Simulation summary

According to harmonic transition-state theory on RPBE//rev-vdW-DF2, dissociation of adsorbed B2 into 2 adsorbed B atoms on Ru(0001) has a lg(k_fwd/s⁻¹) at 200 °C of 5.8, a lg(k_fwd/s⁻¹) at 300 °C of 7.1, a lg(k_fwd/s⁻¹) at 400 °C of 8.0 and a common logarithm of the rate constant of the back reaction in s⁻¹ per site, at 300 °C and unit coverages of 8.3.

According to harmonic transition-state theory on optB88-vdW//rev-vdW-DF2, SiBr₂CH₃* → SiBrCH₃* + Br* on Mo(110) (remark: the same calculation in rev-vdW-DF2 missed its lab check on barriers; a reactant or product has no intact minimum; further bonds break past the saddle) has a lg(k_fwd/s⁻¹) at 200 °C of 11.1, a lg(k_fwd/s⁻¹) at 300 °C of 11.3 and a lg(k_fwd/s⁻¹) at 400 °C of 11.5.